DFT results

A surface O atom (bonded to Si, and to Hf of the adsorbate; 0.3 Å below the adsorbate-free surface's top heavy atom) beside the adsorbed product of the step O-HfCl3* + H2 → O-HfHCl2* + HCl (earlier: HfCl4 binds at O-H and loses Cl as HCl) on (101) surface of α-cristobalite SiO₂ with a single-silanol density of 4.9 nm⁻² (areal coverage of 0.61 per square nanometer) was studied in r2SCAN+rVV10 (remark: the product may have lower forms), where its bond length O-Si equals 1.62 Å and its bond length O-Hf (to the adsorbate) equals 1.92 Å.